DFT results

According to AM05, TaMoIr₂Co₄ (Amm2) has a density of states N(E) averaged over approximately EF ± 0.2 eV of 0.826 states/eV per atom, a spin polarization P close to the Fermi level of 5.78 % and a maximum spin magnetic moment on a single atom of 0.334 Bohr magnetons.
According to DFT (r2SCAN), LaNiBi (P6₃/mmc) has a density of states N(E) averaged over approximately EF ± 0.2 eV of 0.406 states/eV per atom.
According to DFT-PBEsol, Pt₅NiGe₃ (Amm2) (at 6 GPa) has a density of states N(E) averaged over approximately EF ± 0.2 eV of 0.259 states/eV per atom.
According to DFT (r2SCAN), T′-phase La₂CuO₄ (-0.8% biaxial strain in the (100) plane) has a density of states N(E) averaged over approximately EF ± 0.2 eV of 0.110 states/eV per atom, an E(ε) − E(0) of 1.324 meV atom⁻¹ and a direction-averaged in-plane stress σip (positive for tension) of -1.696 GPa.
According to HSEsol, W (Im-3m) (-1% uniaxial strain along [110]) has a density of states N(E) averaged over approximately EF ± 0.2 eV of 0.291 states/eV per atom and a mean carrier speed at the Fermi energy of 10.16 10⁵ m/s.
At the DFT-PBEsol level, Nb₃B₂ (P4/mbm) (+3% uniaxial strain along [110]) shows a density of states N(E) averaged over approximately EF ± 0.2 eV of 0.268 states/eV per atom, an E(ε) − E(0) of 13.29 meV atom⁻¹ and a σ_uniaxial (tensile > 0) of 11.61 GPa.
At the WC level, Zr₂FeCo₂ (Immm) shows a density of states N(E) averaged over approximately EF ± 0.2 eV of 1.030 states/eV per atom, a spin polarization P close to the Fermi level of -12.34 % and a maximum spin magnetic moment on a single atom of 2.198 Bohr magnetons.
According to vdW-DF-C09, Sc₄NO₃ (Pm3̄m) has a density of states N(E) averaged over approximately EF ± 0.2 eV of 0.329 states/eV per atom, a Voigt–Reuss–Hill shear modulus of 135.1 GPa, an aggregate Young's modulus Y (VRH) of 330.8 GPa, an elastic stiffness constant C11 of 440.6 GPa, an elastic stiffness constant C12 of 79.91 GPa and an elastic stiffness constant C44 of 111.1 GPa.
According to DFT (r2SCAN), PdTe₅ (C2/m) (+2% biaxial strain in the (001) plane, other dimensions held) has a density of states N(E) averaged over approximately EF ± 0.2 eV of 0.121 states/eV per atom, an E(ε) − E(0) of 5.091 meV atom⁻¹ and a direction-averaged in-plane stress σip (positive for tension) of 1.357 GPa.
At the DFT (LDA) level, Ta₂Ir₅Co (Amm2) (+1% biaxial strain in the (001) plane) shows a density of states N(E) averaged over approximately EF ± 0.2 eV of 0.495 states/eV per atom.
At the vdW-DF-C09 level, InAl₂B₂BiSb₄ (Imm2) shows a density of states N(E) averaged over approximately EF ± 0.2 eV of 0.084 states/eV per atom.
At the TASK level, an ultrathin sheet of GeGa₂Se₄ shows a density of states N(E) averaged over approximately EF ± 0.2 eV of 0.194 states/eV per atom.